Calculated properties

Compound	Symmetry	System	Theory	Remark	²⁹Si isotropic hf coupling (A_xx + A_yy + A_zz)/3 [MHz]	²⁹Si dipolar hyperfine coupling T (A∥ = a_iso + 2T) [MHz]
diamond cubic Si	Fd-3m	complex formed by a substitutional aluminum atom and chromium in an interstitial position, charge +1, spin 2, about Cs symmetry, nucleus: Si with 3 Si at 2.34 to 2.39 Å, 1 Al at 2.47 Å and 1 Cr at 2.75 Å, 2.75 Å from the atom with the most spin	PBEsol on HSE06 geometries	the isotropic part lacks core polarization	-1.03	-2.51
4H-SiC	P63mc	O on C's site next to O on C's site, 4H polytype, charge -1, spin 1/2, on the hexagonal site of C and the hexagonal site of C, about C1 symmetry, nucleus: Si with 3 C at 1.90 to 1.95 Å, 2.98 Å from the atom with the most spin	hybrid DFT (HSE06)	the isotropic part lacks core polarization	-156	-12.7